First-principles data

r²SCAN predicts that an O atom (bonded to 1 In and 2 Ga at 1.83 to 2.15 Å) in InGaZnO4 (amorphous, low density, 5.53 g/cm³) (defect-free, melt-quenched sample 2) (remark: such values missed their lab check; a learned potential made the glass) has a quadrupole coupling C_Q of ¹⁷O of 4.13 MHz and a field-gradient asymmetry η of 0.51.